First-principles data

Calculations on an iodine dopant on a selenium site (ISe) in 2Ha-tantalum diselenide (sublattice concentration 1/16) with MACE-MPA-0 (machine-learned potential) (remark: doubtful: it includes the strain energy of another functional's geometry) yield a ΔE_sub of 0.45 eV.

With DFT-PBEsol, we obtain for NiCu2Al(100) (#119) (d_slab = 5.4 Å) an E_vac − EF of 4.62 eV.

With optB88-vdW, we obtain for Sn2Ge2BSi7 (#8) (dopants far apart) a theoretical E_gap (HOMO-LUMO) of 0.000 eV.

Calculations on double perovskite Sr2CoOsO6(100) (#87) (d_slab = 8.2 Å) with hybrid DFT (HSE06) yield an E_vac − EF of 4.91 eV.